Computed values

According to r²SCAN on r²SCAN+rVV10 geometries, 2H-WS2 (P63/mmc) with V on 12.5% of the W sites (2.3×10²¹ cm⁻³) (bulk layered crystal, periodic array of neutral dopants, at the undoped r2SCAN+rVV10 lattice, no spin-orbit coupling) (remark: not checked against measurements) has a mean energy of the second-lowest majority-spin V d level in the valence band (above the valence band edge) of -0.580 eV, a bottom of the second-lowest majority-spin V d level in the valence band (above the valence band edge) of -0.740 eV, a top of the second-lowest majority-spin V d level in the valence band (above the valence band edge) of -0.030 eV, a filling of the second-lowest majority-spin V d level in the valence band of 53 % and a share on V of the second-lowest majority-spin V d level in the valence band of 31 %.